First-principles data

1. Ag2 F4 Pd1, film, in (010) orientation,, about 9 Å thick (on the ordered crystal's own axes): BLYP ionization energy 5.5 eV
2. Ag2 S2 Sr1 [P-3m1], (0001) slab, 20.7 Å film: DFT (PBEsol) ionization energy 4.6 eV
3. Bi2 Sr3 [P-3m1], (11-20) slab, 14.1 Å film: DFT (r2SCAN) ionization energy 3.4 eV
4. Bi1 Ga1 O6 Te1 [P312], (11-20) slab, 10.4 Å film: DFT (PBEsol) ionization energy 7.1 eV